{"formula": "polar orthorhombic (Pca21) Hf0.5Zr0.5O2 with Ca on 3.12% of the cation sites and compensating vacancies on 1.56% of the O sites", "case": "(001) film at 0% biaxial strain, one quasi-random Zr16Hf15CaO63 cell, lowest unconstrained path found for polarization reversal in 32 formula units", "xc": "HSE06 on r2SCAN+rVV10 geometries", "remark": "not checked against measurements", "switching barrier [meV per formula unit]": 38.5}
{"formula": "gas-phase reaction Hf(OH)3 → Hf(OH)2 + OH", "xc": "ωB97M-V//PBE0-D3(BJ)", "remark": "not checked against measurements", "bond dissociation enthalpy at 298 K [kJ/mol]": 510.0, "Gibbs energy of reaction at 298 K and 1 bar [kJ/mol]": 473, "Gibbs energy of reaction at 500 K and 1 bar [kJ/mol]": 447, "Gibbs energy of reaction at 700 K and 1 bar [kJ/mol]": 422}
{"formula": "HfO2:B (Pca2₁, 12.5% cation-site substitution, 3.12% of O sites vacant for charge balance)", "case": "stress-free, single Hf28B4O62 special quasirandom structure, collective polarization reversal through the nonpolar tetragonal intermediate", "xc": "r2SCAN+rVV10", "remark": "the tetragonal structure is no minimum here, so the path may pass by others", "volume per cation site (at the transition state) [Å³]": 33.05, "calculated band gap (at the transition state) [eV]": 4.64}
{"formula": "reaction Al(hfac)Cl2* → Al(hfac)Cl* + Cl* on Al-terminated θ-CuAl2(001)", "case": "hfac: hexafluoroacetylacetonate", "xc": "harmonic transition-state theory on optB88-vdW//rev-vdW-DF2", "remark": "the same calculation in rev-vdW-DF2 missed its lab check on barriers", "log10 of the forward rate constant in s⁻¹ (200 °C)": 8.2, "log10 of the forward rate constant in s⁻¹ (300 °C)": 9.0, "log10 of the forward rate constant in s⁻¹ (400 °C)": 9.6, "log10 of the backward rate constant in s⁻¹ (300 °C, per site at unit coverages)": 6.9, "log10 of the reaction probability per collision from the gas (300 °C)": 0.0}
{"formula": "neutral Li atom interacting with a neutral I atom in vacuum", "case": "collision: head-on, energy: CM frame, electronic state: lowest found", "xc": "scalar-relativistic MP2", "remark": "not checked against measurements", "distance of closest approach (at 1000 eV) [Å]": 0.3396, "distance of closest approach (at 3000 eV) [Å]": 0.2061}
{"formula": "HfSiO4", "sg": "I41/amd", "case": "vacancy of Hf, charge -4, atom: O with 1 Si at 1.58 Å and 1 Hf at 2.05 Å, 2.2 Å from the defect", "xc": "HSE06 ΔSCF on r2SCAN geometries", "remark": "such values missed their lab check", "core-level O 1s binding-energy shift (relative to the perfect crystal) [eV]": -2.44}
{"formula": "Si(100)-(2×1) surface with all dimers doubly occupied by F (one per dimer atom)", "case": "one impact of a neutral 50 eV Ar atom, incident along the normal, on a line that passes 1.31 Å from Si 2.5 Å below the top and 0.63 Å from Si 3.9 Å below the top, slab at 0 K, depths below the host's highest atom, negative above it", "xc": "r2SCAN molecular dynamics", "remark": "one trajectory, not a mean", "kinetic energy of the slab (at 0.8 fs) [eV]": 0.00, "kinetic energy of the slab (at 5 fs) [eV]": 0.00, "kinetic energy of the slab (at 9.2 fs) [eV]": 0.00, "kinetic energy of the slab (at 13.4 fs) [eV]": 0.06, "kinetic energy of the slab (at 17.7 fs) [eV]": 0.26, "kinetic energy of the slab (at 21.9 fs) [eV]": 0.49}
{"formula": "SiCl2F(ads) → SiCl2(ads) + F(ads) on tetragonal MoSi2(110) (Mo/Si termination)", "xc": "rev-vdW-DF2", "remark": "this method missed its lab check; no saddle was found on the path", "energy of the proposed path's top above the adsorbed reactant [eV]": 0.76}
{"formula": "interstitial H in amorphous In-Zn oxide (In:Zn = 1:5)", "case": "150-atom sample no. 3, Fermi level at the conduction band minimum, against ½H2", "xc": "HSE06 (relaxed in HSE06)", "remark": "a learned potential made the glass; the activation energy is too high, to judge by measurements", "lowest formation energy plus long-range migration barrier (charge +1) [eV]": 0.15}
{"formula": "ZnCl2 adsorbed on Ir(111)", "xc": "r2SCAN+rVV10//rev-vdW-DF2", "remark": "the same calculation in rev-vdW-DF2 missed its lab check on binding energies", "harmonic free energy of adsorption at 10 Pa (200 °C) [eV]": -1.01, "harmonic free energy of adsorption at 10 Pa (300 °C) [eV]": -0.78, "harmonic free energy of adsorption at 10 Pa (400 °C) [eV]": -0.54}
{"formula": "gaseous TeH(SiH3)", "case": "name: hydrido(silyl)tellurium", "xc": "ωB97X-D3(BJ)", "Te-H distance (center to ligand) [Å]": 1.650, "Te-Si distance [Å]": 2.469, "H-Te-Si angle [degrees]": 92}
{"formula": "dissociative electron attachment to gas-phase FeI2(CO) yielding FeI(CO)⁻ + I", "xc": "r2SCAN-D4//ωB97X-D3(BJ)", "remark": "not checked against measurements", "thermochemical threshold energy at 0 K [eV]": 0.59}
{"formula": "the reaction SiH3Cl* → SiH2Cl* + H* on Si-terminated NbSi2(10-12)", "xc": "optB88-vdW//rev-vdW-DF2", "remark": "not checked against measurements", "reaction energy (each species adsorbed separately) [eV]": -0.39}
{"formula": "gaseous silicon dichloride (SiCl2)", "case": "Si atom (bonded to 2 Cl), molecule in vacuo", "xc": "HSE06 ΔSCF on r2SCAN+rVV10 geometries", "core-level Si 2p3/2 binding energy (from the vacuum level, calibrated to one measured line) [eV]": 109.43, "core-level Si 2p3/2 binding-energy shift (relative to Si bonded to 4 H in gaseous SiH4) [eV]": 2.33}
{"formula": "electron attachment to an isolated PtO(OH) molecule with dissociation into neutral PtO and the OH⁻ anion", "xc": "r2SCAN-D4//ωB97X-D3(BJ)", "remark": "not checked against measurements", "thermochemical threshold energy at 0 K [eV]": 1.92}
{"formula": "PF3 adsorbed at the (011) face of IrSi with Si termination (axis convention b < a < c)", "xc": "detailed balance with unit sticking on RPBE//rev-vdW-DF2", "remark": "the same calculation in rev-vdW-DF2 missed its lab check on binding energies", "log10 of the desorption rate constant in s⁻¹ (200 °C)": 10.1, "log10 of the desorption rate constant in s⁻¹ (300 °C)": 11.2, "log10 of the desorption rate constant in s⁻¹ (400 °C)": 11.9}
{"formula": "dissociative electron attachment to gas-phase VF4 yielding VF3⁻ + F", "xc": "B2GP-PLYP-D3(BJ)//ωB97X-D3(BJ)", "remark": "not checked against measurements; a structure keeps a stray imaginary mode", "thermochemical threshold energy at 0 K [eV]": 2.87}
{"formula": "aqueous cleavage of the Si-O bond of Si(CH3)3-OSi(OH)3 (a cluster model of a silylated oxide or low-k film) by water (helped by HF)", "case": "3 additional explicit water molecules, 1 M etchant, direct pathway without adduct formation", "xc": "ωB97M-V/SMD//B3LYP-D4", "remark": "this method missed its lab check", "electronic energy of the reactant complex relative to the separated reactants [kJ/mol]": -51.2, "electronic energy of the transition state relative to the separated reactants (Si-O forms, Si-O breaks and H transfer) [kJ/mol]": 32.4, "electronic energy of the product complex relative to the separated reactants [kJ/mol]": -28.2}
{"formula": "substitution of C2F3O2⁻ for H2O in aqueous [Ru(H2O)6]³⁺ to form [Ru(C2F3O2)(H2O)5]²⁺", "case": "ligand, in any protonation state: trifluoroacetate", "xc": "LC-ωPBE-D3(BJ)/SMD//B3LYP-D4 with no outer waters", "remark": "the same calculation in ωB97M-V/SMD missed its lab check; the method's mean absolute error on like measurements is 8.8 log units", "log10 of the binding constant at 25 °C": 8.5}
{"formula": "gas-phase electron-impact dissociative ionization La(OH) + e⁻ → OH⁺ + La + 2e⁻", "xc": "ωB97M-V//ωB97X-D3(BJ)", "remark": "not checked against measurements; an atom's spin-orbit lowering may be too small", "thermochemical threshold energy at 0 K [eV]": 18.37}
{"formula": "CH2CHCH2 adsorbed on Si-terminated MnP-type RhSi(011) (axes b < a < c)", "xc": "optB88-vdW//rev-vdW-DF2", "remark": "the same calculation in rev-vdW-DF2 missed its lab check", "formation energy (against CH4(g) and H2(g)) [eV]": 2.11}
{"formula": "rutile TiO2", "sg": "P42/mnm", "case": "interstitial Cl", "xc": "HSE06", "remark": "a lower state may be missing; the guest may have taken a host atom's site; the host's gap is unsure; this method missed its lab check", "transition level above valence band (+1/-1) [eV]": 1.94, "transition level below conduction band (+1/-1) [eV]": 1.47}
{"formula": "ZnSe", "sg": "F-43m", "case": "90° Shockley partial dislocation, 1/6⟨112⟩(111) slip system, line along ⟨110⟩, most stable core structure found, dipole array with a core–core distance of 19 Å", "xc": "r²SCAN", "remark": "not checked against measurements", "smallest bond angle (at the Zn core) [degrees]": 90, "largest bond angle (at the Zn core) [degrees]": 123, "lowest change in an atom's Voronoi volume from the bulk (at the Zn core) [%]": -4.1, "highest change in an atom's Voronoi volume from the bulk (at the Zn core) [%]": 13.9}
{"formula": "Cl on O's site in amorphous In-Ga oxide (In:Ga = 3:1)", "case": "charge -1, as a chloride ion, with two electrons trapped near it, with Cl bonded to Ga at 2.49 Å", "xc": "r²SCAN", "remark": "a learned potential made the glass; the ion has left its site, so it's more like an interstitial near a neutral vacancy; in a larger cell the conduction band may take its electrons", "highest harmonic wavenumber of the defect's atoms, with the host held [cm-1]": 224, "Bader charge of that Cl [e]": -0.70}
{"formula": "gas-phase reaction TeHCl → TeCl + H", "xc": "PBE0-D3(BJ)", "Te-H distance to the leaving ligand in the reactant [Å]": 1.661, "total Wiberg-Mayer bond order to the leaving ligand": 0.98, "relaxed force constant of the bond that breaks [N/m]": 269, "Bader charge on the leaving ligand in the reactant [e]": -0.21, "electronic dissociation energy to unrelaxed fragments [kJ/mol]": 284}
{"formula": "the reaction CHCO* → CH* + CO* on Mo(110)", "xc": "rev-vdW-DF2", "remark": "this method missed its lab check", "activation barrier from the adsorbed reactant [eV]": 0.77}
{"formula": "the aqueous equilibrium CH3N4⁺ ⇌ CH2N4 + H⁺", "case": "ligand, in any protonation state: tetrazolate", "xc": "r2SCAN-D4/SMD//B3LYP-D4 with 12 explicit outer waters", "remark": "the method's mean absolute error on like measurements is 2.0 log units", "pKa at 25 °C": -2.7}
{"formula": "orthorhombic (Pca2_1) HfO2(111) ferroelectric capacitor with Mo-terminated MoN(0001) electrodes at zero bias", "case": "tFE = 6 cation layers, MoN (NiAs type) strained to the FE, abrupt interfaces, single domain, P referenced to Fm-3m fluorite", "xc": "r2SCAN+rVV10", "remark": "not checked against measurements", "mean out-of-plane polar cation-anion offset in the bulk [Å]": 0.17}
{"formula": "elementary step SiH(CH3)2* + * → SiHCH3* + CH3* on Ru(0001)", "xc": "harmonic transition-state theory on rev-vdW-DF2", "remark": "this method missed its lab check on barriers", "log10 of the forward rate constant in s⁻¹ (200 °C)": 8.7, "log10 of the forward rate constant in s⁻¹ (300 °C)": 9.4, "log10 of the forward rate constant in s⁻¹ (400 °C)": 9.9}
{"formula": "amorphous Si3N4 with 4.3 NH2 and 4.3 NH per nm²", "case": "reaction [CH3O3S]* + MoCl5 → Cl* + [CH3O3S]MoCl4 at a full inhibitor layer of methanesulfonic acid (bound by MeSO3H + NH2* → CH3SO3* + NH3; 3.4 per nm²), less one molecule per cell,, 1.16 nm² cell", "xc": "r2SCAN+rVV10", "remark": "not checked against measurements; from a constrained structure, not a true saddle; its edge-sharing tetrahedra may be unusually reactive; one patch of a glass that a learned potential made; the slab has a lower form", "transition-state energy (relative to the separated reactants) [eV]": 2.02, "activation barrier (from the adsorbed state) [eV]": 3.12}
{"formula": "gas-phase dissociation Mg(OMe)2 → Mg(OMe) + OCH3", "xc": "CCSD(T)//ωB97X-D3(BJ)", "remark": "not checked against measurements", "bond dissociation energy at 0 K [eV]": 4.17}
{"formula": "Rh3Li", "sg": "Imm2", "case": "after r2SCAN structural relaxation, unit cell with a < c < b", "xc": "HSE06", "product ρλ of resistivity and mean free path (constant mean free path, along a) [×10⁻¹⁶ Ω m²]": 4.64, "product ρλ of resistivity and mean free path (constant mean free path, along b) [×10⁻¹⁶ Ω m²]": 11.7, "product ρλ of resistivity and mean free path (constant mean free path, along c) [×10⁻¹⁶ Ω m²]": 6.59, "product ρλ of resistivity and mean free path (constant mean free path, from the conductivity's mean over directions) [×10⁻¹⁶ Ω m²]": 6.63}